Formula	Space group	System	Method	Remark	Result
surface step CH3C(C)O* + O* → CH2C(C)O* + OH* on the (10-15) face of ruthenium	-	-	RPBE//rev-vdW-DF2	not checked against measurements	energy change of the surface reaction, each species adsorbed on its own 0.03 eV
Zr-doped ZnO (P63mc, 2.08% of Zn sites substituted, 8.8×10²⁰ cm⁻³)	-	periodic charge-neutral doping, pristine r2SCAN lattice constants, SOC not included	TASK on r2SCAN geometries	the same calculation in HSE06 missed its lab check	optical effective mass along the c axis (undoped host, rigid bands, same electron concentration) 0.491 m_0; optical mass tensor component normal to c for undoped host bands rigidly filled to the same electron density 0.513 m_0
bare RuAl (110) substrate	-	surface Al atom (bonded to 6 Ru and 4 Al, and to Ru of the adsorbate; 0.3 Å below the adsorbate-free surface's top heavy atom) beside intact adsorbed (benzene)(1,3-cyclohexadiene)ruthenium, adsorbed at a surface density of 1.00 × 10¹⁴ per cm²	r2SCAN ΔSCF on r2SCAN+rVV10 geometries	its lab check passed, but had no case like this; partly dissociated, with a bond stretched by over 18%; at best metastable, as a reacted form is lower	Al 2p3/2 binding energy shift relative to the substrate peak -0.15 eV; Al 2p3/2 core-level shift excluding final-state screening, relative to the same line of the substrate -0.10 eV; final-state component of the Al 2p3/2 CLS (referenced to the substrate line) -0.05 eV
cubic Sc3SnB	Pm-3m	r2SCAN-optimized geometry	DFT (r2SCAN)	-	ballistic-limit conductance per cross-sectional area, current crossing the (001) plane 0.125 ×10¹⁵ S/m²; ballistic-limit conductance per cross-sectional area, current crossing the (110) plane 0.124 ×10¹⁵ S/m²; ballistic-limit conductance per cross-sectional area, current crossing the (111) plane 0.128 ×10¹⁵ S/m²
α-quartz SiO2	P3221	As on Si's site next to P on Si's site, charge -1, spin 1/2, about C1 symmetry, nucleus: O with 1 Si at 1.57 Å and 1 As at 1.93 Å, 1.93 Å from the atom with the most spin	hybrid DFT (HSE06)	this charge is never the stable one	atomic p spin population ρ_p (PAW sphere) 0.039 electrons
bare TiN(100)	-	reaction HfCl4 → HfCl3* + Cl* at a full inhibitor layer of ethanol (bound by EtOH → C2H5O* + ½ H2; 6.7 per nm²), 1.78 nm² cell	r2SCAN+rVV10	not checked against measurements; from a constrained structure, not a true saddle; the top may be a constrained point on the way into the layer	transition-state energy relative to the separated reactants 0.54 eV; transition-state destabilization by the inhibitor (positive if raised), inhibited minus uninhibited surface at their respective best sites 2.59 eV
Ga–P bond oxidation in Ga(OH)2(H2O)-PH2 (GaP cluster model) by aqueous Cl2	-	with 3 extra water molecules treated explicitly, 1 mol L⁻¹ etchant, oxidation via a multistep mechanism	ωB97M-V/SMD//B3LYP-D4	this method missed its lab check; in ωB97M-V/SMD it lies below a neighboring minimum, so is no barrier from that side; the vibrations don't confirm a saddle; includes the metal's uptake of water; the metal may hold too few waters	Gibbs energy of the third transition state relative to the separated reactants (Ga-Cl forms and P-Cl breaks, 25 °C) -223.0 kJ/mol
TaReSi	P-62m	r2SCAN structure	r2SCAN + SOC + Boltzmann transport with a constant relaxation time	the same calculation in r2SCAN missed its lab check on Hall coefficients for a constant mean free path; the mean Hall coefficient's sign depends on the scattering that is assumed; may not be converged	ordinary Hall coefficient for B ∥ a and ω_cτ ≪ 1 at 295 K (R_H < 0 for electrons) -2.31 ×10⁻¹⁰ m³/C; R_H (ordinary, B → 0, B ∥ c, T = 295 K, negative if electron-like) 0.808 ×10⁻¹⁰ m³/C; ordinary Hall coefficient R_0 in the weak-field limit at 295 K, averaged over directions (negative for electron-like carriers) -1.27 ×10⁻¹⁰ m³/C
Hacac on Pt(111)	-	Hacac: acetylacetone (enol)	r2SCAN+rVV10//rev-vdW-DF2	the same calculation in rev-vdW-DF2 missed its lab check on binding energies	free energy of adsorption with harmonic vibrational contributions at 200 °C and 10 Pa -0.18 eV; free energy of adsorption with harmonic vibrational contributions at 300 °C and 10 Pa 0.12 eV; free energy of adsorption with harmonic vibrational contributions at 400 °C and 10 Pa 0.43 eV
rutile MgF2	P42/mnm	P-on-Mg substitution	hybrid DFT (HSE06)	-	emission linewidth at room temperature for hole capture by the 0 charge state 1.03 eV
amorphous InGaZnO_x (In/Ga/Zn molar ratio 4/1/1)	-	O atom (neighbours In at 2.05 Å (which has 5 O), In at 2.07 Å (5 O), In at 2.14 Å (4 O); 2.44 Å from the defect) at an O vacancy (charge 0; the missing O was bonded to 4 In; nearest metals In at 1.6 Å, In at 2.0 Å, In at 2.2 Å, In at 2.6 Å and Ga at 3.7 Å)	r2SCAN with half a core hole	such values missed their lab check; a learned potential made the glass; it may ionize in a larger cell	O K-edge onset energy relative to that of the same atom in the defect-free cell -0.34 eV; O K-edge XAS centroid shift vs. the same atom in the defect-free structure -0.34 eV
gas-phase reaction AlMeCl2(py) → AlMeCl2 + pyridine	-	py: pyridine	PBE0-D3(BJ)	-	Al-L bond length in the reactant (L = leaving ligand, bound through N) 2.010 Å; summed Wiberg-Mayer bond order to the departing ligand 0.43; inverse compliance constant of the breaking bond 137 N/m; QTAIM charge of the leaving ligand in the reactant 0.02 e; vertical electronic dissociation energy (unrelaxed fragments) 191 kJ/mol
bare NiSi(010), in the setting Pnma, whose b is the shortest axis	-	Co atom (bonded to 4 C, and to 2 Si and 2 Ni of the surface) of intact adsorbed CoCp(CO)2, coverage 0.89 per nm²	PBEsol ΔSCF on r2SCAN+rVV10 geometries	its lab check passed, but had no case like this; the thin slab distorts; the surface is metastable, as it has a lower form; partly dissociated, with a bond stretched by over 18%; its calibration, in a metal, may not carry over; a bond of the surface opens; less sure for a transition metal in a compound	Co 2p3/2 binding energy (referenced to the Fermi level, calibrated to one measured line) 778.83 eV
CH3NH2* → CH3NH* + H* on Si-terminated HfSi(210) (b < c < a)	-	-	harmonic transition-state theory on RPBE//rev-vdW-DF2	-	log10 of the forward rate constant in s⁻¹ at 200 °C 1.7; log10 of the forward rate constant in s⁻¹ at 300 °C 3.6; log10 of the forward rate constant in s⁻¹ at 400 °C 5.0; log10 of the reverse rate coefficient in s⁻¹ per surface site at 300 °C, for unit coverages of the reacting species 8.4; log10 of the reactive sticking probability at 300 °C -5.5
rock-salt MgO	-	C-on-O substitution, neutral charge state, spin magnetic moment 2 μ_B	HSE06 (partly with r2SCAN force constants) + T-matrix and Boltzmann transport	the same calculation in r2SCAN missed its lab check; leaves out scattering by the defect's spin or reorientation; the change in the bonds probably reaches beyond the atoms calculated	defect concentration n_d that lowers κ_L by 10% at room temperature 5.4e+19 per cm³; defect concentration n_d that lowers κ_L by 50% at room temperature 8.1e+20 per cm³
NbPd2	Immm	axes a < b < c	r2SCAN + Boltzmann transport with electron-phonon scattering	this method missed its lab check	ρ_ph along the a axis at 295 K 9.85 uOhm cm; ρ_ph along the b axis at 295 K 10.5 uOhm cm; electrical resistivity due to phonon scattering at 295 K, current along c 20.5 uOhm cm; resistivity due to phonon scattering at T = 295 K (1/σ_avg, with σ averaged over directions) 12.2 uOhm cm; electron mean free path λ at 295 K, from the ρλ product and the phonon-limited resistivity 7.11 nm